{"formula": "LaPdIn2", "sg": "Cmcm", "case": "(001) surface, 14.9 Å film", "xc": "PBEsol", "WF [eV]": 3.95}